Computed values

Crystal  Case  Functional  Remark  Result
amorphous InGaZnO_x (In/Ga/Zn molar ratio 5/1/3)  Zn atom (bonded to 5 O; 3.71 Å from the defect) at interstitial H (charge +1; as a hydroxyl; nearest metals Zn at 2.4 Å, Zn at 2.5 Å, Zn at 2.5 Å, In at 2.6 Å and In at 2.7 Å)  r²SCAN  not checked against measurements; a learned potential made the glass; the structure isn't a minimum in HSE06; includes a lasting rearrangement of the glass; without the cell's charged background, about 0.2 eV higher per unit of positive charge; with the core hole its sign may differ  initial-state Zn 1s core-level shift (CLS) from the mean Zn binding energy in the defect-free film -0.04 eV; initial-state Zn 1s core-level shift (CLS) from the same atom's binding energy in the pristine structure -0.10 eV
reaction Mo(C6H6)(CO)3* + O* → Mo(CO)3* + cyclo[CH(O)CHCHCHCHCH]* on Mo(110) precovered with 9.1 O per nm²  slab cell with a surface area of 1.75 nm²  harmonic transition-state theory on rev-vdW-DF2  this method missed its lab check on clean surfaces' barriers; the path's real top is probably higher; only an estimate, as no saddle converged; may be too fast, as any rise to the separated fragments isn't counted  log10 of the forward rate constant in site⁻¹ s⁻¹ at 200 °C and unit coverages -33.3; log10 of the forward rate constant in site⁻¹ s⁻¹ at 300 °C and unit coverages -25.2; log10 of the forward rate constant in site⁻¹ s⁻¹ at 400 °C and unit coverages -19.5
amorphous InGaZnO_x (In/Ga/Zn molar ratio 2/1/1)  O atom (bonded to 2 Ga and 1 Zn; 3.07 Å from the defect) at an O vacancy with one H 2.1 Å away (charge -1; as H on metal; the missing O was bonded to 2 In and 1 Ga; the metals nearest to the vacant site are Ga at 1.5 Å, In at 1.7 Å, In at 2.3 Å, Ga at 3.8 Å and In at 3.9 Å)  HSE06 on r2SCAN geometries  such values missed their lab check; a learned potential made the glass; metals trap two of the electrons, and in HSE06 such forms are almost never as stable as charge +1; the sign means little, as η is near 1  C_Q(¹⁷O) -4.97 MHz
t-phase HfO₂ (space group P42/nmc) with 6.25 cation% Ca and 12.5 cation% Nb  fully relaxed, single Hf₂₆Nb₄Ca₂O₆₄ SQS  r2SCAN+rVV10  this method missed its lab check; the tetragonal cell is distorted, and is tetragonal only on average  energy relative to the polar orthorhombic Pca2_1 phase 41.8 meV per formula unit
N-vacancy defect near the interface between Si₃N₄ and GaN(11̄00)  1.6-Å depth into GaN relative to interface 2, bonded to 4 Ga atoms  HSE  one site in one model  net spin moment of the cell at charge +1 0.00 μB; closest Ga–Ga distance across the vacancy at charge +1 3.02 Å
aqueous-phase rupture of the W–O linkage in WO₂(OH)-OWO₂OH, a cluster mimicking WO₃, by a pair of HF molecules  +3 explicit H2O, 1 M etchant in already associated form, alternative to the lowest route found, entering ligand binds the metal first  ωB97M-V/SMD//B3LYP-D4  this method missed its lab check; rough, as a constrained structure stands in for a saddle; the metal has fewer neighbors than in many solids, so may react far more easily than its film; the metal may hold too few waters; ωB97M-V's barriers on metals are below measured ones; forms with a further bridge, which can be much lower, were left out  ΔG‡(25 °C, largest rise from reactants or any earlier minimum) 57.3 kJ/mol
pseudomorphic Al0.25Ga0.75N on GaN(0001)  Al atom (bonded to 4 N at 1.84 to 2.21 Å; 2.7 Å from the defect's centre; 3.4 Å into the Al0.25Ga0.75N from the interface at the Ga face (0001) of GaN) at an N vacancy (charge +3; 6.1 Å into the Al0.25Ga0.75N from the interface at the Ga face (0001) of GaN) in a stack  r2SCAN ΔSCF on HSE06 geometries  atoms' shifts narrowly missed their lab check; one small model of the interface; the alloy is an ordered stand-in; the frozen core made Al's shifts 12% off in test molecules  Al 2p binding energy shift referenced to the average in the interior of defect-free Al₀.₂₅Ga₀.₇₅N 1.51 eV
TiO₂ glass  reaction Ti-O + CH3OH → Ti-OCH3 + H-O of one molecule with one Ti-O bond, one typical bond, r = 1.97 Å, θ(Ti–O–Ti) = 102°/145° to it, nearest neighbors of attacked Ti: 6 O, of leaving O: 3 Ti  PBE0-D3(BJ) on r2SCAN+rVV10 geometries  a learned potential made the glass; the attacked bond doesn't fully break  calculated Γ-point band gap of the cell at the transition state 4.66 eV; calculated supercell band gap at Γ in the product state 4.63 eV